HF-mediated aqueous cleavage of the Si-O bond, deposited-SiO2 cluster model Si(OH)3-OC2H5, with 3 extra explicit water molecules and 1 M etchant, via an associative route by DLPNO-CCSD(T)/CBS//B3LYP-D4 plus ωB97M-V/SMD solvation (remark: this method missed its lab check; in ωB97M-V/SMD it lies below a neighboring minimum, so is no barrier from that side) => Gibbs energy ΔG at 25 °C of transition state 2 (2 hydrogen transfers) referenced to infinitely separated reactants 55.6 kJ/mol
wet-etch step in which aqueous OH⁻ breaks the Al-As bond of the AlAs cluster model Al(OH)2(H2O)-AsH2, hydrolysis reaction, 3 additional explicit waters, etchant concentration 1 mol/L by ωB97M-V/C-PCM//B3LYP-D4 (remark: this method missed its lab check; in ωB97M-V/SMD it lies below a neighboring minimum, so is no barrier from that side; includes the metal's uptake of water; the metal may hold too few waters) => Gibbs free energy of the second transition state (H transfer) relative to the separated reactants at 25 °C -81.8 kJ/mol
the aqueous cleavage of the Si-N bond of Si(OH)3-NHSiH3 (a cluster model of silicon nitride) by water, 4 further explicit waters, in pure water, associative path by PBE0-D3(BJ)/SMD//B3LYP-D4 (remark: this method missed its lab check; in ωB97M-V/SMD it lies below a neighboring minimum, so is no barrier from that side) => Gibbs free energy of the second transition state (H transfer) relative to the separated reactants at 25 °C 77.7 kJ/mol, Gibbs free energy of TS3 (2 H transfers) relative to the separated reactants at 25 °C 73.2 kJ/mol
GeF3-NHGe(OH)3 + H2O reaction (aq, Ge–N cleavage, cluster model of oxidized Ge nitride surface), model with 3 extra explicit waters, reacting associatively in pure water by ωB97M-V/C-PCM//B3LYP-D4 (remark: this method missed its lab check; in ωB97M-V/SMD it lies below a neighboring minimum, so is no barrier from that side) => Gibbs free energy of the second transition state (H transfer) relative to the separated reactants at 25 °C -23.4 kJ/mol